Simulation summary

short-circuited Au(001)/PbZr0.5Ti0.5O3(001)/Au(001) capacitor with a tetragonal P4mm film, 16 cation planes thick, ending in (Zr,Ti)O2 below and PbO above, ordered alloy, fcc Au strained to fit the film, abrupt single-domain model, polarized away from the top interface, planes counted from the interface that the polarization points away from
functional: r2SCAN+rVV10
remark: not checked against measurements
density of states at the Fermi level in cation plane 1: 0.029 per eV per cation
density of states at the Fermi level in cation plane 2: 0.0077 per eV per cation
density of states at the Fermi level in cation plane 3: 0.0010 per eV per cation
density of states at the Fermi level in cation plane 4: 0.00047 per eV per cation
density of states at the Fermi level in cation plane 5: 3.9e-05 per eV per cation
density of states at the Fermi level in cation plane 6: 2.8e-05 per eV per cation

orthorhombic (Pca2_1) HfO2(001) ferroelectric capacitor with W(110) electrodes at zero bias, 8 cation planes thick, bcc W strained to fit the film, abrupt single-domain model, polarization counted from cubic fluorite, with 1 O added for each outermost cation at its top interface, polarized away from the top interface, planes counted from the interface that the polarization points away from
functional: r2SCAN+rVV10
remark: not checked against measurements
density of states at the Fermi level in cation plane 1: 0.028 per eV per cation
density of states at the Fermi level in cation plane 2: 0.0016 per eV per cation
density of states at the Fermi level in cation plane 3: 0.00013 per eV per cation
density of states at the Fermi level in cation plane 4: 8.4e-06 per eV per cation
density of states at the Fermi level in cation plane 5: 5.2e-05 per eV per cation
density of states at the Fermi level in cation plane 6: 0.00065 per eV per cation

a shorted capacitor of polar (Pca21) HfO2 (001) between Ti-ended TiN(111) electrodes, 8 cation planes thick, rock-salt TiN strained to fit the film, abrupt single-domain model, polarization counted from cubic fluorite, with 1/2 O removed and 1/2 F added for each outermost cation at its top interface, polarized toward the top interface, planes counted from the interface that the polarization points away from
functional: r2SCAN+rVV10
remark: not checked against measurements
density of states at the Fermi level in cation plane 1: 0.24 per eV per cation
density of states at the Fermi level in cation plane 2: 0.011 per eV per cation
density of states at the Fermi level in cation plane 3: 0.0014 per eV per cation
density of states at the Fermi level in cation plane 4: 0.00014 per eV per cation
density of states at the Fermi level in cation plane 5: 0.00024 per eV per cation
density of states at the Fermi level in cation plane 6: 0.0033 per eV per cation

orthorhombic (Pca2_1) Hf0.5Zr0.5O2(001) ferroelectric capacitor with W(110) electrodes at zero bias, 8 cation planes thick, ordered alloy, bcc W strained to fit the film, abrupt single-domain model, polarization counted from cubic fluorite, with Ta in place of the metal of the electrode's first plane at its top interface, polarized toward the top interface, planes counted from the interface that the polarization points away from
functional: r2SCAN+rVV10
remark: not checked against measurements
density of states at the Fermi level in cation plane 1: 0.11 per eV per cation
density of states at the Fermi level in cation plane 2: 0.0071 per eV per cation
density of states at the Fermi level in cation plane 3: 0.00039 per eV per cation
density of states at the Fermi level in cation plane 4: 3.3e-05 per eV per cation
density of states at the Fermi level in cation plane 5: 8.7e-05 per eV per cation
density of states at the Fermi level in cation plane 6: 0.0013 per eV per cation

short-circuited TiN(111)/wz-Al0.67Sc0.33N(0001)/TiN(111) heterostructure with each electrode terminated by its Ti plane, 8 cation planes thick, ordered alloy with zigzag chains of the rarer cation, rock-salt TiN strained to fit the film, single domain, with Mg in place of all the outermost cations at its top interface, polarized away from the top interface, planes counted from the interface that the polarization points away from
functional: r2SCAN+rVV10
remark: not checked against measurements; the electrode is strained by up to 5.6%
density of states at the Fermi level in cation plane 1: 0.011 per eV per cation
density of states at the Fermi level in cation plane 2: 0.0012 per eV per cation
density of states at the Fermi level in cation plane 3: 0.00026 per eV per cation
density of states at the Fermi level in cation plane 4: 6.2e-05 per eV per cation
density of states at the Fermi level in cation plane 5: 0.00022 per eV per cation
density of states at the Fermi level in cation plane 6: 0.0011 per eV per cation

orthorhombic (Pca2_1) ZrO2(001) ferroelectric capacitor with Mo(110) electrodes at zero bias, 8 cation planes thick, bcc Mo strained to fit the film, abrupt single-domain model, polarization counted from cubic fluorite, with 1/2 O removed and 1/2 F added for each outermost cation at its top interface, polarized toward the top interface, planes counted from the interface that the polarization points away from
functional: r2SCAN+rVV10
remark: not checked against measurements
density of states at the Fermi level in cation plane 1: 0.088 per eV per cation
density of states at the Fermi level in cation plane 2: 0.0053 per eV per cation
density of states at the Fermi level in cation plane 3: 0.00027 per eV per cation
density of states at the Fermi level in cation plane 4: 2.6e-05 per eV per cation
density of states at the Fermi level in cation plane 5: 5e-05 per eV per cation
density of states at the Fermi level in cation plane 6: 0.00065 per eV per cation

shorted metal-ferroelectric-metal structure of Pca2_1 Hf0.5Zr0.5O2(001) with N-terminated TiN(111) as top and bottom electrodes, 8 cation planes thick, ordered alloy, rock-salt TiN strained to fit the film, abrupt single-domain model, polarization counted from cubic fluorite, with 1/2 H added for each outermost cation at its top interface, polarized away from the top interface, planes counted from the interface that the polarization points away from
functional: r2SCAN+rVV10
remark: not checked against measurements; an electrode reconstructed
density of states at the Fermi level in cation plane 1: 0.0013 per eV per cation
density of states at the Fermi level in cation plane 2: 5.8e-05 per eV per cation
density of states at the Fermi level in cation plane 3: 4.1e-06 per eV per cation
density of states at the Fermi level in cation plane 4: 8.8e-07 per eV per cation
density of states at the Fermi level in cation plane 5: 7.4e-06 per eV per cation
density of states at the Fermi level in cation plane 6: 8.7e-05 per eV per cation

shorted ZrO2-based FeCAP (Pca21 phase, (111) orientation) with Au(111) electrodes, film 6 cation planes thick, fcc Au electrodes strained to fit it, ideal sharp interfaces, uniformly polarized single domain, P referenced to the cubic fluorite structure, first plane at the interface the polarization points away from
functional: r2SCAN+rVV10
remark: not checked against measurements; the electrode is strained by up to 6.8%; an electrode reconstructed
density of states at the Fermi level in cation plane 1: 0.011 per eV per cation
density of states at the Fermi level in cation plane 2: 0.00068 per eV per cation
density of states at the Fermi level in cation plane 3: 3.9e-05 per eV per cation
density of states at the Fermi level in cation plane 4: 7.6e-05 per eV per cation
density of states at the Fermi level in cation plane 5: 0.0012 per eV per cation
density of states at the Fermi level in cation plane 6: 0.026 per eV per cation